Computed values

formula & space group & case & functional & surface energy [J/m2] \\
\hline
Ag$_3$Al(100) slab & I4/mmm & slab thickness = 6.0 Å & PET-OMAD-S (machine-learned potential) & 1.22 \\